{"compound": "the intermediate in the aqueous cleavage of the Si-O bond of Si(OH)2F-OSiH3 (a cluster model of SiO2) by NH2O⁻", "system": "3 further explicit waters, etchant at 1 mol/L, associative path; at this point: adduct", "method": "ωB97M-V/SMD//B3LYP-D4", "Wiberg bond order (WBO) of the silicon–oxygen bond to the leaving group": 0.66, "intrinsic atomic orbital partial charge on the central silicon atom [e]": 1.89, "IAO partial charge of the leaving oxygen atom [e]": -1.03}
{"compound": "aqueous Si(OH)-O at a bridgehead of the cage Si(OSiH2O)3SiH", "system": "unreacted, with the bond to be attacked shown as a dash", "method": "ωB97M-V/SMD//B3LYP-D4", "Wiberg bond order (WBO) of the silicon–oxygen bond to the leaving group": 0.71, "intrinsic atomic orbital partial charge on the central silicon atom [e]": 1.95, "IAO partial charge of the leaving oxygen atom [e]": -1.02, "ε_HOMO [eV]": -10.723, "E_LUMO (possibly a diffuse state) [eV]": 0.723}